Simulation summary

Compound  Symmetry  Functional  Result
potassium chromium chloride K$_{2}$CrCl$_{4}$  No. 64  r2SCAN+U+rVV10  crystallographic density D$_{x}$ 2.39 g/cm³; E$_{hull}$ (compound itself excluded from the hull) 2 meV per atom
BaAg4Cd  P-6m2  the RPA on formation and cohesion (on PBEsol's orbitals)  RPA atomization energy per atom 2.42 eV per atom; ΔE$_{f}$^RPA -0.17 eV per atom